G0W0@ωB97X-D3(BJ)//ωB97X-D3(BJ) run on gaseous Mo(iPrCp)2H2, name: dihydridobis(isopropylcyclopentadienyl)molybdenum (remark: not checked against measurements) finished: ionisation energy of occupied level 1, counted from the highest, degenerate levels grouped = 6.0 eV, ionisation energy of occupied level 2, counted from the highest, degenerate levels grouped = 8.5 eV, ionisation energy of occupied level 3, counted from the highest, degenerate levels grouped = 8.9 eV, ionisation energy of occupied level 4, counted from the highest, degenerate levels grouped = 9.2 eV, ionisation energy of occupied level 5, counted from the highest, degenerate levels grouped = 9.3 eV, ionisation energy of occupied level 6, counted from the highest, degenerate levels grouped = 9.5 eV
HSE06 run on O-vacancy defect near the HfO2(100) (orthorhombic)/Al2O3 (amorphous) interface, 5.8 Å into the orthorhombic HfO2 from interface 2, at a site bonded to 3 Hf (remark: one site in one model; this method missed its lab check; includes rebonding) finished: mass-weighted displacement ΔQ between charge states 0 and -2 = 8.1 amu^½ Å
r2SCAN run on a-In–Ga–Zn–O with cation ratio In:Ga:Zn = 2:3:1, O atom (bonded to 1 In and 2 Ga; 2.96 Å from the defect) at an O vacancy holding two H (charge 0; as two H on metals; the missing O was bonded to 2 In and 2 Ga; nearest metals Ga at 2.2 Å, In at 2.3 Å, In at 2.4 Å, Ga at 2.5 Å and In at 3.4 Å) (remark: not checked against measurements; a learned potential made the glass; with the core hole its sign may differ) finished: O 1s XPS binding energy shift (initial-state approximation) referenced to the mean of all O sites in the defect-free film = 0.41 eV, ΔEB(O 1s, initial state) with respect to the same site in the defect-free cell = 0.22 eV
B3LYP-D4/C-PCM run on TS1 along the solution-phase (water) Si-Si bond-cleavage path of SiH2(SiH3)-SiH3, a Si cluster model, by the OH⁻ ion, 6 further explicit waters, etchant at 1 mol/L, associative path; at this point: Si-O forms finished: Si–Si(leaving group) distance = 2.341 Å, imaginary-mode frequency νi (magnitude) = 89 cm^-1, length of the forming Si–O bond = 2.207 Å, entering group–reaction centre–leaving group angle = 83 degrees
CCSD(T)//ωB97X-D3(BJ) run on abstraction Sn(CH3)4(g) + CF3(g) → Sn(CH2)(CH3)3(g) + CHF3(g) finished: ΔrH(298 K) = -19.3 kJ/mol
HSE06 run on beta-silicon nitride (P63/m), oxygen-on-nitrogen substitution adjacent to a hafnium-on-silicon substitution, charge 0, spin 1/2, on the N site with 3 Si at a mean 1.73 Å, about Cs symmetry, nucleus: Hf with 4 N at 1.99 to 2.61 Å and 1 O at 2.08 Å, part of the defect and with the most spin (remark: hardly checked against measurements for such a metal; this charge is never the stable one; the orbital term is left out, and may be large; the isotropic part lacks core polarization) finished: ¹⁷⁷Hf Fermi contact hyperfine interaction = -3.29 MHz, dipolar ¹⁷⁷Hf hyperfine coupling constant T (A∥ = a_iso + 2T) = 12.8 MHz
rev-vdW-DF2//r2SCAN+rVV10 run on bulk GaF3 (R-3c), etch reaction GaF3(s) + 2 iPrOH(g) → GaF(OiPr)2(g) + 2 HF(g) (remark: only r2SCAN+rVV10 has a lab check's verdict) finished: energy of the overall reaction per atom removed = 2.54 eV
binary-encounter-Bethe (BEB) theory on G0W0 levels//ωB97X-D3(BJ) run on gaseous CrMe, name: methylchromium (remark: not checked against measurements) finished: total electron-impact ionization cross section at the peak = 8.82 Å², incident electron energy at maximum ionization cross section = 72 eV
r2SCAN run on amorphous ternary oxide containing gallium and zinc in a mole ratio of 1 to 2, O atom (bonded to 3 Ga; 2.32 Å from the defect) at an O vacancy holding two H (charge 0; as two H on metals; the missing O was bonded to 2 Ga and 1 Zn; nearest metals Zn at 1.7 Å, Ga at 2.3 Å, Ga at 2.3 Å, Zn at 3.4 Å and Ga at 3.4 Å) (remark: not checked against measurements; a learned potential made the glass; with the core hole its sign may differ) finished: O 1s XPS binding energy shift (initial-state approximation) referenced to the mean of all O sites in the defect-free film = 0.28 eV, ΔEB(O 1s, initial state) with respect to the same site in the defect-free cell = 0.12 eV
LC-ωPBE-D3(BJ)/SMD//B3LYP-D4 run on aqueous-phase Zr–O bond scission in the ZrO2 cluster model Zr(OH)3-OZr(OH)3 by HO2⁻ without O–O cleavage in the anion, 3 further explicit waters, etchant at 1 mol/L, a path on which the metal first binds the new group (remark: this method missed its lab check; includes the metal's uptake of water; the metal may hold too few waters; forms with a further bridge, which can be much lower, were left out) finished: ΔG(isolated reactants → Zr–O cleavage TS4) at 25 °C = -91.7 kJ/mol, Gibbs free energy of the product complex relative to the separated reactants at 25 °C = -102.0 kJ/mol
PBEsol run on Q³ α-cristobalite SiO2(101) surface (4.9 SiOH nm⁻²), band of the skeletal bend at CH bonded to two C and Ru (mixed with the antisymmetric Ru-C stretch of CH bonded to two C and Ru; the lower in wavenumber of 2 such; 2 modes per cell) at the reacting site before the step O-Ru(C5H5)* + H2O + H2O → O-Ru(OH)* + CpH + H2O (earlier: RuCp2 binds at O-H and loses Cp as CpH), 1.6 nm² cell (remark: not checked against measurements) finished: absolute IR intensity A per cell (E-field perpendicular to the surface) = 3.2 km/mol
LAK on r2SCAN geometries run on amorphous In-Zn oxide (In:Zn = 2:1), Zn atom (bonded to 4 O; 2.25 Å from the defect) at an O vacancy (charge +2; the missing O was bonded to 2 In and 2 Zn; nearest metals Zn at 2.0 Å, In at 2.2 Å, Zn at 2.3 Å, In at 2.4 Å and In at 3.6 Å) (remark: such values missed their lab check; a learned potential made the glass; includes a lasting rearrangement of the glass) finished: ⁶⁷Zn quadrupolar coupling constant C_Q = -19.7 MHz
PW6B95-D3(BJ)//ωB97X-D3(BJ) run on ligand redistribution WH2Br3(g) + SiH4(g) → WH3Br2(g) + SiH3Br(g) (remark: not checked against measurements; strong spin-orbit coupling is left out) finished: ΔrH(298 K) = 37.9 kJ/mol
HSE06 run on arsenic triselenide (As2Se3) (C2/m), manganese-on-arsenic substitution, on the 4i site with 6 Se neighbours at a mean 2.68 Å (remark: this charge state isn't settled) finished: nearest-neighbour Mn–Se distance, charge state +1 = 2.48 Å, magnitude of the Mn displacement from its lattice site for defect charge +1 = 0.15 Å, nearest-neighbour Mn–Se distance, charge state 0 = 2.48 Å, magnitude of the Mn displacement from its lattice site for defect charge 0 = 0.13 Å, nearest-neighbour Mn–Se distance, charge state -1 = 2.65 Å, magnitude of the Mn displacement from its lattice site for defect charge -1 = 0.11 Å
ωB97X-D3(BJ) run on ligand redistribution WH(O)F3(g) + AlH3(g) → WH2(O)F2(g) + AlH2F(g) finished: R_W–F (reacting bond in reactant 1) = 1.85 Å, Mayer's bond order for the reacting tungsten-fluorine bond in the first-listed reactant = 1.03, Hirshfeld charge q_W in reactant 1 = 0.90 e, r(Al-H) for the reacting bond of reactant 2 = 1.59 Å, Mayer's bond order for the reacting aluminum-hydrogen bond in the second-listed reactant = 0.95, aluminum partial charge in reactant 2 (Hirshfeld scheme) = 0.49 e
r2SCAN on HSE06 geometries run on bixbyite indium oxide, titanium-on-indium substitution adjacent to a nitrogen-on-oxygen substitution, charge +3, spin 1/2, on the In site with 6 O at a mean 2.19 Å, about C1 symmetry, nucleus: O with 1 N at 1.34 Å and 1 Ti at 1.98 Å, 1.34 Å from the atom with the most spin finished: ¹⁷O quadrupolar coupling constant CQ = -9.39 MHz, Voronoi atomic spin population ρ = 0.263 electrons